DFT results

| formula | symmetry | case | functional | result |
|---|---|---|---|---|
| Ga₃Al₂InN₃P₃ | P31m, #157 | +3% biaxial (112̄0) strain at constant perpendicular cell length | DFT-LDA | energy relative to the unstrained cell 21.65 meV/atom; mean in-plane stress, positive in tension 7.078 GPa |
| MgCdGa4O8 | F-43m | -2% uniaxial strain along [110] | GFN1-xTB (tight binding) | energy relative to the unstrained cell 1.332 meV/atom; uniaxial stress, positive in tension -1.819 GPa |
| YGaAl₂N₄ | P3m1, #156 | -1% uniaxial deformation along [0001] | GGA-PBE | energy relative to the unstrained cell 1.047 meV/atom; uniaxial stress, positive in tension -2.532 GPa |
| ordered Hf₀.₂₅Ti₀.₇₅O₂ | C2/m, #12 | (100)-plane biaxial strain: -1% | PET-MAD-S 1.6 (machine-learned potential) | energy relative to the unstrained cell 2.148 meV/atom; mean in-plane stress, positive in tension -3.149 GPa |
| ordered TiSnS₂.₅Se₁.₅ | Pm, #6 | -1.6% uniaxial deformation along [100] | r2SCAN+D3(BJ) | energy relative to the unstrained cell 1.726 meV/atom; uniaxial stress, positive in tension -1.595 GPa |
| rock-salt InN | Fm-3m | +0.75% shear strain between [110] and [001] | GFN1-xTB (tight binding) | energy relative to the unstrained cell 0.124 meV/atom; shear stress 0.378 GPa |
| Si3Ge3N8 | R3 | +3% uniaxial strain along [0001] | MACE-MPA-0 (machine-learned potential) | energy relative to the unstrained cell 10.72 meV/atom; uniaxial stress, positive in tension 10.48 GPa |
| h-boron nitride | P6₃/mmc, #194 | -1.6% uniaxial deformation along [112̄0] | rev-vdW-DF2 | energy relative to the unstrained cell 6.262 meV/atom; uniaxial stress, positive in tension -13.92 GPa |
| In7P5As2 | R3m | +1.5% biaxial strain in the (0001) plane, other dimensions held | GFN1-xTB (tight binding) | energy relative to the unstrained cell 5.285 meV/atom; mean in-plane stress, positive in tension 2.021 GPa |
| ordered Zn₀.₂₅Cd₀.₇₅O | P4̄3m, #215 | +0.75% uniaxial deformation along [001] | r²SCAN | energy relative to the unstrained cell 0.060 meV/atom; uniaxial stress, positive in tension 0.184 GPa |
| Sc₅AlN₆ | C2/m, #12 | (001)-plane biaxial strain: -1% | GGA-PBE | energy relative to the unstrained cell 3.498 meV/atom; mean in-plane stress, positive in tension -4.730 GPa |
| cadmium metastannate (CdSnO₃) | R32, #155 | (112̄0)-plane biaxial strain: +0.8% | CHGNet 0.3.0 (machine-learned potential) | energy relative to the unstrained cell 0.636 meV/atom; mean in-plane stress, positive in tension 0.989 GPa |
| spinel zinc gallium oxide | Fd3̄m, #227 | +3.6% uniaxial deformation along [111] | PET-MAD-S 1.6 (machine-learned potential) | energy relative to the unstrained cell 11.75 meV/atom; uniaxial stress, positive in tension 10.30 GPa |
| Sb₂Se₂Te | R3̄m, #166 | -1.5% uniaxial deformation along [11̄00] | PBE+D3(BJ) | energy relative to the unstrained cell 1.189 meV/atom; uniaxial stress, positive in tension -0.892 GPa |
| Sr2ZrRuO6 | I4/m | -3% biaxial strain in the (001) plane | MACE-MPA-0 (machine-learned potential) | energy relative to the unstrained cell 20.10 meV/atom; mean in-plane stress, positive in tension -8.254 GPa |
| Cu4InGa3O8 | P-3m1 | -2% biaxial strain in the (10-10) plane | GGA-PBEsol | energy relative to the unstrained cell 10.91 meV/atom; mean in-plane stress, positive in tension -7.489 GPa |
| CuGaW₂O₈ | P2, #3 | -1% uniaxial deformation along [100] | GGA-PBE | energy relative to the unstrained cell 0.639 meV/atom; uniaxial stress, positive in tension -1.646 GPa |
| ScTaFe3Pt3 | P-4m2 | -1% biaxial strain in the (001) plane | PET-OMat-S (machine-learned potential) | energy relative to the unstrained cell 2.188 meV/atom; mean in-plane stress, positive in tension -2.422 GPa |
| La₂Ru₃Fe₃Si₄ | P2/m, #10 | -1.5% uniaxial deformation along [010], cell otherwise fixed | MACE-MPA-0 (machine-learned potential) | energy relative to the unstrained cell 2.001 meV/atom; uniaxial stress, positive in tension -2.617 GPa |
| RuCo | C2/m, #12 | +1.5% uniaxial deformation along [010] | MACE-MPA-0 (machine-learned potential) | energy relative to the unstrained cell 2.616 meV/atom; uniaxial stress, positive in tension 4.436 GPa |
| hexagonal gallium mononitride | - | +1.5% uniaxial deformation along [112̄0], cell otherwise fixed | GFN1-xTB (tight binding) | energy relative to the unstrained cell 1.569 meV/atom; uniaxial stress, positive in tension 2.544 GPa |
| Ga3AlAs4 | Cm | +0.5% biaxial strain in the (001) plane | GFN1-xTB (tight binding) | energy relative to the unstrained cell 0.352 meV/atom; mean in-plane stress, positive in tension 0.449 GPa |
| LaYAl₂O₆ | Imm2, #44 | -4.5% uniaxial deformation along [001] | SevenNet-0 (machine-learned potential) | energy relative to the unstrained cell 19.96 meV/atom; uniaxial stress, positive in tension -13.04 GPa |
| CuPt-ordered InP₀.₅As₀.₅ | - | (0001)-plane biaxial strain: -1.5% | GGA-PBE | energy relative to the unstrained cell 5.249 meV/atom; mean in-plane stress, positive in tension -1.858 GPa |
| ordered GaTe₀.₅Se₀.₅ | R3m, #160 | (0001)-plane biaxial strain: -2% | SevenNet-0+D3(BJ) (machine-learned potential) | energy relative to the unstrained cell 5.195 meV/atom; mean in-plane stress, positive in tension -1.579 GPa |
| tripotassium phosphide (K₃P) | P6₃/mmc, #194 | shear strain of +1.8% between the [11̄00] and [0001] directions | GGA-PBE | energy relative to the unstrained cell 0.191 meV/atom; shear stress 0.094 GPa |
| Cs₂PbSnI₆ | P4/m, #83 | (001)-plane biaxial strain: -1.2% | PET-OMat-S (machine-learned potential) | energy relative to the unstrained cell 1.241 meV/atom; mean in-plane stress, positive in tension -0.346 GPa |
| NaLaTi2O6 | Amm2 | -1.2% biaxial strain in the (010) plane | GGA-PBEsol | energy relative to the unstrained cell 4.162 meV/atom; mean in-plane stress, positive in tension -4.613 GPa |
| Ga7AlAs8 | Cm | +2% biaxial strain in the (100) plane | GFN1-xTB (tight binding) | energy relative to the unstrained cell 6.495 meV/atom; mean in-plane stress, positive in tension 2.173 GPa |
| CsPbBr₂I | P4/mmm, #123 | +1.6% uniaxial deformation along [110] | PET-MAD-S 1.6 (machine-learned potential) | energy relative to the unstrained cell 0.646 meV/atom; uniaxial stress, positive in tension 0.295 GPa |
| TiZrGe | Cmcm, #63 | (001)-plane biaxial strain: +2.4% | RPBE | energy relative to the unstrained cell 15.07 meV/atom; mean in-plane stress, positive in tension 5.068 GPa |
| Pt₃PdSi₄ | Pm, #6 | -0.75% uniaxial deformation along [100] | PET-OMAD-S (machine-learned potential) | energy relative to the unstrained cell 0.339 meV/atom; uniaxial stress, positive in tension -0.892 GPa |